DFT results

C8H24F6N2Tc in R-3 was studied in r2SCAN+rVV10, where its N 2p electron count per atom (filled states) equals 2.4, its occupied N 2p band center relative to the valence band maximum equals -6.44 eV, its H 1s electron count per atom (filled states) equals 0.6, its occupied H 1s band center relative to the valence band maximum equals -5.61 eV, its Tc 4d electron count per atom (filled states) equals 4.5 and its occupied Tc 4d band center relative to the valence band maximum equals -3.17 eV.

Within r2SCAN+U, ZnCoGe2O6 in P-1 is found to have a bulk-to-shear modulus ratio of 2.11, a longitudinal sound velocity v$_{L}$ of 5.73 km s⁻¹, a transverse wave speed c$_{T}$ of 3.09 km s⁻¹, a mean acoustic wave velocity of 3.45 km s⁻¹, a θ$_{Debye}$ of 459 K and a minimal lattice thermal conductivity (k$_{min}$) of 1.3 W m⁻¹ K⁻¹.